Simulation summary

Q: What does HSE06 on r2SCAN geometries give for the O atom (of those within 4 Å) whose 1s level changes most at an O vacancy (charge 0) in amorphous In-Ga-Zn oxide (In:Ga:Zn = 3:1:1) (remark: such values missed their lab check; a learned potential made the glass; some sites may ionize in a larger cell; some sites include a lasting rearrangement of the glass)?
A: The mean magnitude of the ¹⁷O quadrupolar coupling constant C_Q over 16 sites is 3.20 MHz, the lowest absolute value of C_Q(¹⁷O) across 16 sites is 1.17 MHz, the max abs(C_Q) of ¹⁷O over 16 sites is 5.47 MHz, the variability (1 SD) in the magnitude of the ¹⁷O QCC (C_Q) across 16 sites is 1.48 MHz, the size of the quadrupole coupling C_Q of ¹⁷O (mean over the 3 sites where it's bonded to 3 In) is 5.10 MHz and the absolute value of C_Q(¹⁷O), averaged over the 3 sites with 3 In + 1 Ga coordination is 2.52 MHz.

Task: estimate the rev-vdW-DF2//r2SCAN+rVV10 result for the reaction SiMe3(NMe2) → SiMe3* + NMe2* (with further changes of bonds; SiMe3(NMe2) = (dimethylamino)trimethylsilane) on hydroxylated (0001) surface of hexagonal La₂O₃ with 10.0 OH groups per nm² (simulation cell cross-section 1.20 nm²) (remark: not checked against measurements; other bonds change too; the slab has a lower form; the surface has many forms, and lower ones may exist).
Answer: ΔE, separated reactants → adsorbed products -1.44 eV

Q: What does harmonic transition-state theory on optB88-vdW//rev-vdW-DF2 give for CCH₂CH₂CCCHCHC* → CCH₂CH₂C* + CCHCHC* on Ir(111) (remark: the same calculation in rev-vdW-DF2 missed its lab check on barriers)?
A: The log10(k1/s⁻¹), forward step, T = 200 °C is -3.1, the log10(k1/s⁻¹), forward step, T = 300 °C is -0.3, the log10(k1/s⁻¹), forward step, T = 400 °C is 1.8 and the log10(k_rev/s⁻¹) at 300 °C, per site at unit coverages is -2.2.

Q: What does LC-ωPBE give for an As dangling bond with two Ga and one Al back bonds near the interface between Al₂O₃ and As-terminated GaAs(001) (1.0 Å into the GaAs from interface 2, the lower As-terminated (001) face of GaAs against Al2O3, total charge 0, reaction: As• + H2O → As-OH + H) (remark: one path at one site in one model; the released atom ends up bonded, not free; an end point may not be fully relaxed; the end is hardly a minimum; more than one step, with one saddle converged; the products have a lower arrangement; not checked against measurements)?
A: The reverse barrier is 0.10 eV.

Q: What does DD-PBE0 on HSE06 geometries give for Ni_{Si} in diamond cubic Si [Fd3̄m, No. 227] (charge -2, spin 1, about C3v symmetry, nucleus: Si with 4 Si at 2.35 to 2.36 Å, 6.02 Å from the atom with the most spin, mean of 3 alike) (remark: the isotropic part lacks core polarization)?
A: The ²⁹Si Fermi contact term is -4.68 MHz and the silicon-29 dipolar hyperfine coupling constant (A∥ − A_iso)/2 is -0.77 MHz.

Task: estimate the r2SCAN result for the C_{O}–Ge_{Al} complex in alpha-Al₂O₃ [R3̄c, No. 167] (charge -1, C1 symmetry, local vibrational mode: the highest of 2) (remark: its lab check passed, but had no case like this).
Answer: harmonic vibrational frequency 1086 cm⁻¹ and vibrational frequency in the harmonic approximation with the defect's C labelled as ¹³C rather than ¹²C 1048 cm⁻¹

Q: What does r2SCAN+rVV10//rev-vdW-DF2 give for the reaction acac* → CH3C(O)CHC(CH2)O* + H* on Si-terminated IrSi(011) (axes b < a < c) (acac: acetylacetonate) (remark: not checked against measurements)?
A: The ΔEr (each adsorbed species calculated separately) is -0.55 eV.

Q: What does PBE0-D3(BJ) give for the gas-phase reaction GaH3 + HF → GaH2F + H2?
A: The magnitude of the imaginary frequency at the transition state is 1043 cm⁻¹, the transition-state F-H bond length (bond being broken) is 1.183 angstrom, the transition-state Ga-H bond length (bond being broken) is 1.763 angstrom, the d‡(H···H), forming bond is 1.026 angstrom and the forming Ga-F bond length in the transition state is 2.013 angstrom.

Task: estimate the transition-state theory on r2SCAN+rVV10 result for the reaction Mo(NMe2)4 → Mo(NMe2)3* + NMe2* (Mo(NMe2)4 = tetrakis(dimethylamido)molybdenum) at a full inhibitor layer of aniline (bound by aniline → C6H6N* + ½ H2; 2.0 per nm²) on clean tungsten (110) surface (1.48 nm² slab cell, gas phase at 10 Pa) (remark: not checked against measurements; a product has no bond to the surface, and might desorb; its electronic state is in doubt; the product can fall back, so it assumes a further step that takes 1 s; with estimated vibrations).
Answer: lg(r_net / s⁻¹) per site, competing pathways excluded, T = 150 °C -17.9, lg(r_net / s⁻¹) per site, competing pathways excluded, T = 250 °C -17.8 and lg(r_net / s⁻¹) per site, competing pathways excluded, T = 350 °C -17.8

Q: What does transition-state theory on r2SCAN+rVV10 give for the reaction SiMe2(NMe2)2 → C6H17N2Si* + H* (by C-H scission; SiMe2(NMe2)2 = bis(dimethylamino)dimethylsilane) on bare Co(0001) (0.84 nm² cell, gas at 10 Pa) (remark: this method missed its lab check on sticking probabilities; crowded by its periodic images)?
A: The activation energy for reaction out of the adsorbed state from the Arrhenius equation at 250 °C is 0.54 eV, the log10 of the attempt frequency for reaction from the adsorbed state in s⁻¹ at 250 °C is 12.4, the common logarithm of the forward reaction rate coefficient (per second, from the adsorbed state) at 250 °C is 7.2, the log kb (base 10, backward reaction, s⁻¹) at 250 °C is 4.7 and the log10 of the fraction of impinging molecules that react at 250 °C is -0.4.

Q: What does PBEsol give for a random distribution of tungsten vacancies in WC [P6̄m2, No. 187] (c = 2.9/100 per lattice site, or 6% relative to W sites only)?
A: The Fermi-level DOS per atom is 0.24 states/(eV atom).

Q: What does HSE06 on r2SCAN geometries give for S solute atom at an O lattice site near the I2 SF on (0001) of ZnO [P6₃mc, No. 186] (in the q = 0 charge state) (remark: not checked against measurements)?
A: The segregation energy at the site closest to the fault plane (negative = bound) is -0.108 eV.

Q: What does r2SCAN ΔSCF give for the O atom (of those within 4 Å) whose 1s level changes most at an O vacancy holding one H (charge -1; with two electrons trapped on metals) in amorphous In-Ga-Zn-O (In:Ga:Zn = 2:3:1) (remark: not checked against measurements; a learned potential made the glass; most sites may ionize in a larger cell; some sites include a lasting rearrangement of the glass; most sites are probably less stable than at charge +1)?
A: The O 1s ΔBE spread (1σ over 6 sites) is 0.51 eV.

Task: estimate the B2GP-PLYP-D3(BJ)//ωB97X-D3(BJ) result for the gas-phase dissociative electron attachment e⁻ + SnH3Cl → SnH2Cl + H⁻ (remark: not checked against measurements).
Answer: thermochemical threshold at 0 K 2.56 eV

Task: estimate the r2SCAN+rVV10 result for a loss peak (mostly the O-H stretch of OH bonded to Si) in the infrared difference spectrum (after less before, reacting groups only, field normal to the surface, 20 cm-1 line width) of the step O-H* + HfCl4 → O-HfCl3* + HCl on dehydrated a-SiO₂ with 1.4 free OH groups per nm² and strained, exposed Si atoms (supercell cross-section 1.5 nm²) (remark: not checked against measurements; one small patch, and a learned potential made the glass; the product may have lower forms).
Answer: integrated IR intensity of a single line as high as the loss peak, per cell 5.3 km/mol

Q: What does r2SCAN+rVV10 give for diffusion of the Co vacancy in bulk B20 CoSi (remark: the same calculation in r2SCAN missed its lab check; the saddle's electronic state is unsure)?
A: The migration barrier Em is 3.46 eV.

Q: What does LAK ΔSCF on r2SCAN geometries give for an O atom (neighbours Zn at 1.87 Å (which has 3 O), In at 2.09 Å (5 O), In at 2.10 Å (5 O)) in amorphous InGaZnO4 of low density (4.75 g/cm³) (defect-free, quenched sample 4) (remark: not checked against measurements; a learned potential made the glass)?
A: The ΔEB(O 1s) with respect to the pristine-film O average is -0.07 eV.

Task: estimate the transition-state theory on optB88-vdW//r2SCAN+rVV10 result for the reaction [CH3O3S]* + Ru(tmm)(CO)3 → [CH3O3S]Ru(tmm)(CO)2* + CO (Ru(tmm)(CO)3 = tricarbonyl(trimethylenemethane)ruthenium) at a full inhibitor layer of methanesulfonic acid (bound by MeSO3H → CH3SO3* + ½ H2; 5.4 per nm²), less one molecule per cell, on clean copper (111) surface (1.48 nm² slab cell, gas phase at 10 Pa) (remark: not checked against measurements; the reference layer relaxed to a lower form; with estimated vibrations).
Answer: lg(r_net / s⁻¹) per site, competing pathways excluded, T = 150 °C -12.5, lg(r_net / s⁻¹) per site, competing pathways excluded, T = 250 °C -10.3 and lg(r_net / s⁻¹) per site, competing pathways excluded, T = 350 °C -8.7

Q: What does HSE06+D3(BJ) give for Cl on S's site near the interface of amorphous HfO2 on monolayer MoS2 (1.3 Å from interface 1 in monolayer MoS₂) (remark: one site in one model; includes a wider rearrangement of the stack; a broken-symmetry spin state; its depth differs with its charge; this method missed its lab check)?
A: The Fermi level at the +1/-2 charge-state crossover, relative to the monolayer MoS₂ VBM is 1.75 eV and the Fermi level at the 0/-2 charge-state crossover, relative to the monolayer MoS₂ VBM is 1.80 eV.

Q: What does r2SCAN+rVV10 give for Co4/Pt(111) (lowest-energy geometry found, no chemical reaction with the support) (remark: this method missed its lab check; the program warned about an electronic state; the reference is hcp Co, though this method puts fcc lower)?
A: The formation energy per metal atom (reference: bulk metal) is 0.54 eV.

Task: estimate the r2SCAN ΔSCF on r2SCAN+rVV10 geometries result for an O atom (in ClMoO2; bonded to Mo, and to Ti of the surface) of reacted MoO2Cl2 (split into ClMoO2 (on Si and Ti) and Cl (on Ti)) on clean (001) face of TiSi₂ in the C54 structure (at a coverage of 0.64/nm²) (remark: its lab check passed, but had no case like this; the thin slab distorts; the surface is metastable, as it has a lower form; other products may be lower).
Answer: binding energy of the O 1s photoemission line (zero at the Fermi level, calibrated using one measured line) 530.05 eV

Q: What does RPBE-D3//r2SCAN+rVV10 give for octafluorocyclobutane adsorbed on β-Si3N4(0001) with 6.0 OH and 6.0 NH per nm² (coverage 0.67 × 10¹⁴ cm⁻², molecular state) (remark: not checked against measurements; the surface is metastable, as it has a lower form)?
A: The ΔE_ads (negative means binding) is -0.26 eV.

Q: What does PBE0-D3(BJ)/SMD//B3LYP-D4 give for the cleavage of the Ge–Ge bond in GeH₂(GeH₃)-GeH₃ (Ge cluster model) by HCl in aqueous solution (with 3 extra waters treated explicitly, 1 mol L⁻¹ preassembled etchant, direct pathway involving no adduct) (remark: this method missed its lab check; the change with temperature is unreliable; ωB97M-V's barriers for Ge and SiGe are far above those from measured etch rates)?
A: The log10 of the Eyring rate constant per bond (s⁻¹) at 80 °C and 1 M preassociated etchant is -9.6.

Q: What does rev-vdW-DF2 give for the reaction HCl* → Cl* + H* on Mo/Si-terminated tetragonal MoSi2(110) (remark: the saddle is mainly another motion than the bond's breaking)?
A: The breaking Cl-H bond distance at the TS is 1.34 angstrom, the magnitude of the imaginary frequency at the transition state in the rigid-slab approximation is 303 cm⁻¹, the net Bader charge on the adsorbate in the activated complex is -0.06 e and the ZPE difference between transition state and initial state is -0.04 eV.